First-principles data

Task: estimate the RPBE//rev-vdW-DF2 result for the decomposition of surface-bound MoO2Cl2 to surface-bound MoO2Cl and Cl on Mo(110) with 3.6 coadsorbed CH3 per nm² (surface cell area 1.12 nm²).
Answer: activation barrier from the adsorbed reactant 0.62 eV

Q: What does optB88-vdW//rev-vdW-DF2 give for the reaction Ir(EtCp)(chd)* → Ir(cyclo[C(CHCH3)CHCHCHCH])(chd)* + H* on Ir(111) precovered with 5.6 NH per nm² (1.61 nm² cell, chd: 1,3-cyclohexadiene) (remark: the same calculation in rev-vdW-DF2 missed its lab check on clean surfaces' barriers; the layer rearranges into a lower form than its reference; the barrier may be too high, as the path starts above the reactants' lowest state; counts from the reactant's rearranged layer; the top may be too high, as its layer is in a higher form than the reactant's; the search may have missed a lower arrangement of the layer)?
A: The activation barrier from the adsorbed reactant is 1.54 eV.

Task: estimate the r2SCAN+rVV10//rev-vdW-DF2 result for the reaction Rh(CH2CHCH2)3* → Rh(CH2CHCH2)2* + CH2CHCH2* on Rh(111) precovered with 1.9 CH2CHCH2 per nm² (1.57 nm² cell) (remark: the same calculation in rev-vdW-DF2 missed its lab check on clean surfaces' barriers; the barrier may be far too high, as the path may not begin at the reactant's lowest pose; DFT didn't follow the whole path; the slab's lower magnetic state isn't used).
Answer: activation barrier from the adsorbed reactant 0.80 eV

Task: estimate the RPBE//rev-vdW-DF2 result for the reaction cyclo[CH(SiI)CHCHCHCH]* → (Cp)* + SiI* on Co/Si-terminated CoSi2(110).
Answer: activation barrier from the adsorbed reactant 0.54 eV

Task: estimate the rev-vdW-DF2 result for the splitting of CHCHCHCC* into CHCHCC* and CH* on the Ni2Al3(10-11) surface with aluminum as the outermost layer (remark: this method missed its lab check).
Answer: activation barrier from the adsorbed reactant 1.56 eV

Task: estimate the r2SCAN+rVV10//rev-vdW-DF2 result for the reaction Ru(CH3)Cp(CO)2* → Ru(CH2)Cp(CO)2* + H* on Ru(0001) precovered with 10.1 O per nm² (surface cell area 1.59 nm²) (remark: the same calculation in rev-vdW-DF2 missed its lab check on clean surfaces' barriers).
Answer: activation barrier from the adsorbed reactant 1.84 eV

Q: What does RPBE//rev-vdW-DF2 give for the reaction SiH2Cl2* → SiHCl2* + H* on Si-terminated C54-TiSi2(111) precovered with 3.9 (Cp) per nm² (surface cell area 1.82 nm²) (remark: the layer has a lower arrangement that the search missed; the barrier may be too high, as the path starts above the reactants' lowest state; the surface itself rearranges; the layer rearranges into a higher form than its reference, and a lower one may exist; the saddle is mainly another motion than the bond's breaking; the reactant is unbound in this method, so this means little)?
A: The activation barrier from the adsorbed reactant is 1.82 eV.

Task: estimate the r2SCAN+rVV10//rev-vdW-DF2 result for SiHCl3(ads) → SiCl3(ads) + H(ads) on MoSi2(112) (tetragonal, Si termination, Br precoverage 6.5 nm⁻²) (surface cell area 1.24 nm²) (remark: the same calculation in rev-vdW-DF2 missed its lab check on clean surfaces' barriers; the surface itself rearranges; the layer rearranges into a lower form than its reference; the layer has a lower arrangement that the search missed; counts from the reactant's rearranged layer; the top may be too high, as its layer is in a higher form than the reactant's).
Answer: activation barrier from the adsorbed reactant 1.50 eV

Q: What does r2SCAN+rVV10//rev-vdW-DF2 give for CHC(C)CC* → CCCC* + CH* on Al/Ru-terminated RuAl(110) (remark: the same calculation in rev-vdW-DF2 missed its lab check; the slab's lower magnetic state isn't used)?
A: The activation barrier from the adsorbed reactant is 0.36 eV.

Task: estimate the RPBE//rev-vdW-DF2 result for the reaction Hf(NH2)CpCl2* → HfCpCl2* + NH2* on Hf/N-terminated HfN(100).
Answer: activation barrier from the adsorbed reactant 0.85 eV

Q: What does RPBE//rev-vdW-DF2 give for the reaction acac* → CH3C(O)CHC(CH2)O* + H* on Al-terminated NiAl(100) (acac: acetylacetonate)?
A: The activation barrier from the adsorbed reactant is 0.73 eV.